Crystal; Symmetry; System; Theory; Magnetic moment per atom [Bohr magnetons per atom]
TiVTe4; P2/m; -; r2SCAN+D3(BJ); 0.26
NiPt; R-3m; (10-10)-oriented surface, 5.4 Å film; LDA; 0.52